DFT results

Formula; System; Functional; Remark; I_IR per cell (E ⊥ surface) [km/mol]
alpha-cristobalite SiO2 (101) surface carrying 4.9 × 10¹⁴ single silanols/cm²; band of the Si-O stretch of O bonded to Ru and Si (one mode per cell) at the reacting site before the step O-Ru(C5H5)* + HCOOH → O-Ru(O2CH)* + CpH (earlier: RuCp2 binds at O-H and loses Cp as CpH), slab model with a cell area of 1.6 nm²; PBEsol; not checked against measurements; 310